{"formula": "a-In-Ga-O (cation ratio In:Ga = 1:1)", "case": "hydroxyl's O at interstitial H (charge +1)", "xc": "LAK with a full core hole on r2SCAN geometries", "remark": "such values missed their lab check; a learned potential made the glass; some sites include a lasting rearrangement of the glass", "shift of the centroid of the O K-edge absorption (relative to the same atom without the defect, mean over 16 sites) [eV]": 1.06, "shift of the centroid of the O K-edge absorption (relative to the same atom without the defect, lowest of 16 sites) [eV]": 0.71, "shift of the centroid of the O K-edge absorption (relative to the same atom without the defect, highest of 16 sites) [eV]": 1.39, "scatter (1σ) of the shift of the centroid of the O K-edge absorption (over 16 sites) [eV]": 0.21, "shift of the centroid of the O K-edge absorption (relative to the same atom without the defect, mean over the 3 sites where it's bonded to 2 In) [eV]": 1.02, "shift of the centroid of the O K-edge absorption (relative to the same atom without the defect, mean over the 5 sites where it's bonded to 2 In and 1 Ga) [eV]": 1.07}